Calculated properties

* Sc4GaN2S (space group P-6m2): r2SCAN imaginary part of the dielectric constant due to interband transitions at 3 eV 6.7, imaginary part of the dielectric constant due to interband transitions at 5 eV 7.9
* ZrPd3In2 (space group P-3m1): r2SCAN average atomic basin volume of zirconium from Bader analysis 13.6 Å3, average atomic basin volume of palladium from Bader analysis 19.5 Å3, average atomic basin volume of indium from Bader analysis 17.1 Å3